Simulation summary

## a-InGaZnO4 model prepared by cooling at 3 K/ps, In atom (bonded to 6 O; to 5 O without the defect; 3.09 Å from the defect) at an O vacancy (charge 0; the missing O was bonded to 3 In and 1 Zn; nearest metals Zn at 1.7 Å, In at 1.8 Å, In at 2.6 Å, In at 3.1 Å and In at 3.3 Å)
HSE06 on r2SCAN geometries results
remark: such values missed their lab check, which had only other elements; a learned potential made the glass
C_Q(¹¹⁵In): 285 MHz